{"compound": "Ir (iridium)", "space_group": "Fm-3m", "system": "freestanding 5.12-nm-thick (111)-oriented thin film, 23-atomic-layer-thick film", "method": "RPBE on rescaled r²SCAN geometries", "density of states at the Fermi level [states/(eV atom)]": 1.03}
{"compound": "W₂N (ditungsten nitride)", "space_group": "I4₁/amd", "system": "freestanding 0.21-nm-thick (100)-oriented thin film, thickness of 1 atomic plane", "method": "r²SCAN", "remark": "magnetic here, unlike the bulk, perhaps spuriously", "density of states at the Fermi level [states/(eV atom)]": 0.759}
{"compound": "Pt₂Si (diplatinum silicide)", "space_group": "I4/mmm", "system": "freestanding 0.8-nm-diameter nanowire oriented along the [110] direction, 18 atoms/cell, cell formula Pt₁₂Si₆", "method": "PBEsol on rescaled r²SCAN geometries", "density of states at the Fermi level [states/(eV atom)]": 0.400}
{"compound": "Mo₃Al", "space_group": "Pm-3n", "system": "freestanding 0.97-nm-diameter nanowire oriented along the [100] direction, 24 atoms/cell, cell formula Al₆Mo₁₈", "method": "r²SCAN", "remark": "magnetic here, unlike the bulk, perhaps spuriously; functionals differ widely on its moments", "density of states at the Fermi level [states/(eV atom)]": 0.586}